intermetallic CuPd in Pm-3m, (110)[1-11] shear loading, all other σ_ij = 0 / r2SCAN (remark: past the first instability in r2SCAN) / length of the most stretched Cu–Cu bond at 12.2% shear strain: 3.250 Å / length of the most stretched Cu–Cu bond at 14% shear strain: 3.304 Å
NbSi2 in P6222, dissolved Ni, rich limits set by the pure elements or spontaneous vacancies, ignoring other compounds / PBEsol on r²SCAN geometries (remark: the same calculation in r2SCAN missed its lab check) / activation energy for Si-vacancy-mediated diffusion at equilibrium under Nb-rich conditions, referenced to the most stable site: 2.63 eV / equilibrium E_a for Si-vacancy-assisted diffusion from the ground-state site, Si-rich: 4.35 eV
wurtzite AlN in P63mc, O on N's site next to Sc on Al's site, charge 0, spin 1/2, about C1 symmetry, nucleus: Sc with 3 N at 2.02 to 2.13 Å and 1 O at 2.14 Å, part of the defect and with the most spin / HSE06 (remark: not checked against measurements) / ⁴⁵Sc quadrupolar coupling constant C_Q: 22.9 MHz / asymmetry parameter of the electric-field-gradient (EFG) tensor: 0.53
bare molybdenum (110) substrate, band of the bend of CH bonded to two C and two Mo (mixed with the bend of CH bonded to two C and Mo; C-C stretch of CH bonded to two C and Mo; the 4th highest in wavenumber of 7 such; 2 modes per cell) at the reacting site before the step C5H5* → C5H4* + H* (earlier: Cp is adsorbed alone), supercell cross-section 1.1 nm² / r²SCAN+rVV10 / fraction of the band's vibrational character from the assigned motion: 51 %